Calculated properties

Within DFT-r2SCAN, a neutral Ba vacancy in BaSrGe2 (space group Pmc21) (32-atom cell, from the pure elements) is found to have a formation energy E_f of 2.12 eV. A neutral B vacancy (4-fold site) in CeNiB4 (space group I4/mmm) (24-atom cell, from the pure elements) was studied in mBEEF (remark: doubtful: it includes the strain energy of another functional's geometry), where its formation energy E_f equals 2.84 eV. Within DFT-PBEsol, a neutral Al-on-Fe antisite (site 2 of 2) in UFe8Al4 (space group C2/m) (26-atom cell, from the pure elements) (remark: doubtful) is found to have a formation energy E_f of -1.20 eV. Within DFT-r2SCAN, neutral V_Pd (next to 8 Pt and 4 Ru) in RuPt4Pd3 intermetallic (space group I4/mmm, no. 139) (32-site supercell, all Δμ = 0 relative to the elemental phases) is found to have a formation energy E_f of 0.81 eV.